Hf1 S2 Se2 Zr1 in P3̄m1, uniaxial ε_[11̄00] = +3%, ε⊥ = 0 by PBE+D3(BJ) → average nearest-neighbor distance 2.617 Å, d_min(Se–first shell) 2.663 Å, maximum first-shell Se–neighbour separation r_max 2.684 Å
Cl2 Cs1 In1 in Cmcm, at the lattice parameters of CsNaCl₂ by r²SCAN → average nearest-neighbor distance 2.934 Å, mean In-site bond distance (CN = 5) 2.958 Å
Mo1 N2 Ti2 V1 in Imm2, uniaxial ε_[010] = +2%, ε⊥ = 0 by r²SCAN → average nearest-neighbor distance 2.009 Å, d_min(Ti–first shell) 2.013 Å, maximum first-shell Ti–neighbour separation r_max 2.169 Å
Nb3 O8 W1 in C2/m, (001) in-plane biaxial strain of -2.25%, no out-of-plane cell relaxation by r²SCAN → average nearest-neighbor distance 1.968 Å, d_min(O–first shell) 1.928 Å, maximum first-shell O–neighbour separation r_max 2.067 Å
moschelite (dimercury diiodide), uniaxial ε_[100] = +1.5%, ε⊥ = 0 by r2SCAN+D3(BJ) → average nearest-neighbor distance 2.694 Å, d_min(Hg–first shell) 2.627 Å, maximum first-shell Hg–neighbour separation r_max 2.762 Å
Mo2 W1 in Fmmm, uniaxial ε_[010] = +2%, ε⊥ = 0 by PBE → average nearest-neighbor distance 2.743 Å, d_min(W–first shell) 2.747 Å, maximum first-shell W–neighbour separation r_max 2.784 Å
Ge1 S2 Sn1, nanosheet by PBEsol → average nearest-neighbor distance 2.461 Å, separation of the outermost nuclei along the surface normal 2.682 Å, unit cell dimension a 3.861 Å, unit-cell parameter b 4.144 Å, average distance from the S site to its first coordination shell 2.677 Å
Pt6GeSi2 in P-62m, +2% biaxial strain in the (0001) plane, other dimensions held by PBE → average nearest-neighbor distance 2.458 Å, d_min(Si–first shell) 2.393 Å, maximum first-shell Si–neighbour separation r_max 2.393 Å
Be3 Mg1 O4 in I4̄2m, (100) in-plane biaxial strain of -1.5%, no out-of-plane cell relaxation by r²SCAN → average nearest-neighbor distance 1.676 Å, d_min(O–first shell) 1.637 Å, maximum first-shell O–neighbour separation r_max 1.673 Å
Bi1 Na1 O6 Pb2 in P4mm, at the lattice parameters of NaBiZr₂O₆ by r²SCAN → average nearest-neighbor distance 2.134 Å, mean Pb-site bond distance (CN = 6) 2.120 Å
In2GaP3 in Imm2, +1.5% uniaxial strain along [100], other dimensions held by LDA → average nearest-neighbor distance 2.413 Å, d_min(P–first shell) 2.343 Å, maximum first-shell P–neighbour separation r_max 2.534 Å
Mg1 O6 Zn5 in Cm, uniaxial ε_[001] = +3.6%, ε⊥ = 0 by PBE → average nearest-neighbor distance 2.020 Å, d_min(O–first shell) 2.005 Å, maximum first-shell O–neighbour separation r_max 2.044 Å